According to ωB97X-D3(BJ), gaseous WCl5⁺ (singlet, cation of: tungsten pentachloride) has a shortest W-Cl distance (center to ligand) of 2.192 Å, a longest W-Cl distance (center to ligand) of 2.232 Å, a smallest Cl-W-Cl angle of 90 degrees and a largest Cl-W-Cl angle of 180 degrees.
According to ωB97X-D3(BJ), gaseous WCl5(OiPr) (name: pentachloro(isopropoxo)tungsten) has a shortest W-Cl distance (center to ligand) of 2.281 Å, a longest W-Cl distance (center to ligand) of 2.322 Å, a W-O distance of 1.793 Å, a smallest Cl-W-Cl angle of 86 degrees, a largest Cl-W-Cl angle of 179 degrees and a smallest Cl-W-O angle of 85 degrees.
According to ωB97X-D3(BJ), gaseous WCl5(NEtMe)⁺ (doublet, cation of: pentachloro(ethylmethylamido)tungsten) (remark: the ion is at best metastable) has a shortest W-Cl distance (center to ligand) of 2.202 Å, a longest W-Cl distance (center to ligand) of 2.253 Å, a W-N distance of 2.226 Å, a smallest Cl-W-Cl angle of 89 degrees, a largest Cl-W-Cl angle of 171 degrees and a smallest Cl-W-N angle of 82 degrees.
According to PBE0-D3(BJ), gaseous [WCl5]2 (remark: a ground state's spin is unsure) has a shortest W-Cl distance (centre to ligand) of 2.256 Å, a longest W-Cl distance (centre to ligand) of 2.515 Å, an intrinsic atomic orbital charge on the central W of 1.22 e, a Bader charge on the central W of 2.34 e and a distance between the two central atoms of 3.800 Å.